Calculated properties

formula  space group  theory  result
Ba3Ca  Fm-3m  r²SCAN  Ba–Ba nearest-neighbor distance 4.25 angstrom; Ba–Ca nearest-neighbor distance 4.25 angstrom
Ga₅P₃Te₃  Pmm2, no. 25  r2SCAN+rVV10  Ga–P nearest-neighbor distance 2.36 angstrom; Ga–Te nearest-neighbor distance 2.57 angstrom
LiSrMoF₆  P312, no. 149  r2SCAN+U  Li–F nearest-neighbor distance 2.05 angstrom; Mo–F nearest-neighbor distance 2.06 angstrom; Sr–F nearest-neighbor distance 2.43 angstrom
Sr₂PdMoO₆  C2/m, no. 12  r²SCAN  Mo–O nearest-neighbor distance 1.87 angstrom; Pd–O nearest-neighbor distance 2.01 angstrom; Sr–O nearest-neighbor distance 2.44 angstrom
CaIn₂Se₄  I422, no. 97  r2SCAN+rVV10  In–Se nearest-neighbor distance 2.60 angstrom; Ca–Se nearest-neighbor distance 3.23 angstrom
ordered Zr₀.₅Ti₀.₅PdSn  Pm, no. 6  r²SCAN  Pd–Sn nearest-neighbor distance 2.65 angstrom; Ti–Pd nearest-neighbor distance 2.66 angstrom; Zr–Pd nearest-neighbor distance 2.72 angstrom
Mg₃Pd₃Zn₂  Immm, no. 71  r²SCAN  Pd–Zn nearest-neighbor distance 2.63 angstrom; Mg–Pd nearest-neighbor distance 2.71 angstrom
ZrNi4Al3  R-3m  r²SCAN  Ni–Al nearest-neighbor distance 2.33 angstrom; Zr–Ni nearest-neighbor distance 2.72 angstrom
Tl4OF2  I-42m  r2SCAN+rVV10  Tl–O nearest-neighbor distance 2.39 angstrom; Tl–F nearest-neighbor distance 2.61 angstrom
Fe2RhPt  Pmmm  r²SCAN  Fe–Rh nearest-neighbor distance 2.61 angstrom; Fe–Pt nearest-neighbor distance 2.65 angstrom
Sr₃Hf₂ZrAs₆  C2/m, no. 12  r²SCAN  Hf–As nearest-neighbor distance 2.75 angstrom; Zr–As nearest-neighbor distance 2.77 angstrom; Sr–As nearest-neighbor distance 3.08 angstrom
Sc₂FeAu  P4/mmm, no. 123  r²SCAN  Sc–Fe nearest-neighbor distance 2.79 angstrom; Sc–Au nearest-neighbor distance 2.92 angstrom
half-Heusler MgAuSn  F4̄3m, no. 216  r²SCAN  Au–Sn nearest-neighbor distance 2.79 angstrom; Mg–Au nearest-neighbor distance 2.79 angstrom
TbErAg2S4  Cmm2  r²SCAN  Ag–S nearest-neighbor distance 2.59 angstrom; Er–S nearest-neighbor distance 2.73 angstrom; Tb–S nearest-neighbor distance 2.76 angstrom
Y2NiPd  Pmn21  r²SCAN  Ni–Pd nearest-neighbor distance 2.71 angstrom; Y–Pd nearest-neighbor distance 2.92 angstrom; Y–Ni nearest-neighbor distance 2.93 angstrom
Na3Pr2HoSe6  C2/m  r2SCAN+rVV10  Ho–Se nearest-neighbor distance 2.86 angstrom; Pr–Se nearest-neighbor distance 2.97 angstrom; Na–Se nearest-neighbor distance 2.99 angstrom
La₂RuIr₃Ge₄  P4̄m2, no. 115  r²SCAN  Ir–Ge nearest-neighbor distance 2.49 angstrom; Ru–Ge nearest-neighbor distance 2.49 angstrom; La–Ge nearest-neighbor distance 3.29 angstrom
Ti₆Al₂O  Fm3̄m, no. 225  r²SCAN  Ti–O nearest-neighbor distance 2.11 angstrom; Ti–Al nearest-neighbor distance 2.88 angstrom
UP₂O₈I  C2/m, no. 12  r²SCAN  P–O nearest-neighbor distance 1.51 angstrom; U–O nearest-neighbor distance 2.14 angstrom; O–I nearest-neighbor distance 2.19 angstrom
CsYMgCl₆  P312, no. 149  r2SCAN+rVV10  Mg–Cl nearest-neighbor distance 2.51 angstrom; Y–Cl nearest-neighbor distance 2.64 angstrom; Cs–Cl nearest-neighbor distance 3.43 angstrom
Na₄MgTeO₆  C2, no. 5  r²SCAN  Te–O nearest-neighbor distance 1.95 angstrom; Mg–O nearest-neighbor distance 2.13 angstrom; Na–O nearest-neighbor distance 2.27 angstrom
BaUHfS₆  P3̄1c, no. 163  r2SCAN+rVV10  Hf–S nearest-neighbor distance 2.53 angstrom; U–S nearest-neighbor distance 2.55 angstrom; Ba–S nearest-neighbor distance 3.14 angstrom
YAg2F5  Pnma  r²SCAN  Y–F nearest-neighbor distance 2.18 angstrom; Ag–F nearest-neighbor distance 2.47 angstrom
ordered Cs₀.₅Na₀.₅GaI₄  R3̄, no. 148  r2SCAN+rVV10  Ga–I nearest-neighbor distance 2.55 angstrom; Na–I nearest-neighbor distance 3.19 angstrom; Cs–I nearest-neighbor distance 4.09 angstrom